Computed values

1. CuIn₃La₃Rh₂ (P6̄2m): r2SCAN colour CIELAB (L*) 79, colour CIELAB (a*) 0.00, colour CIELAB (b*) 3, colour CIELAB (C*) 3
2. AuHf₅Rh₆ (Immm): r2SCAN resistivity times mean free path along worst axis 25.4 ×10⁻¹⁶ Ω m²